At the DFT (r2SCAN) level, In substituting for Si (site 5 of 5) in PtNi3Si5 in P3m1 (1 in 20) shows a density of states N(E) averaged over approximately E_F ± 0.4 eV of 0.284 states/eV per atom. According to HSE03, the (010) surface of Sc3As2S in Immm (10.7 Å film) has an E_vac − E_F of 3.37 eV. According to hybrid DFT (HSE06), the (010) facet of InTiF₅ in Imm2, orthorhombic (thickness t = 13.4 Å) has an ionization potential of 7.05 eV. According to hybrid DFT (HSE06), Ge substituting for Si in Al5Si in P31m (1 in 12) has a density of states N(E) averaged over approximately E_F ± 0.4 eV of 0.381 states/eV per atom.